Calculated properties

1. ordered Ga0.5Al0.5P (P3m1, trigonal), Si_P (next to 3 Al and 1 Ga), 1 in 18: GGA-PBEsol substitution energy 2.4 eV
2. MoTaS2Se2 (P3m1, trigonal), P_Se (next to 3 Mo), 1 in 8: PBE+D3(BJ) substitution energy 1.3 eV
3. Ge3CSi16 (P1): SevenNet-l3i5 (machine-learned potential) polycrystalline longitudinal sound velocity 7.098 km s⁻¹, transverse acoustic velocity vT in polycrystalline form 3.912 km s⁻¹, θD^el 479.7 K
4. PdRuSi2 (Pmn2_1, orthorhombic), Zn_Ru, 25% Zn: GGA-PBE lattice parameter along the a axis 3.182 angstrom, unit-cell parameter b 5.701 angstrom, c 6.387 angstrom, average distance from the dopant site to its 6 nearest neighbors 2.593 angstrom, ΔV/V (per-atom volumes) 1.752 %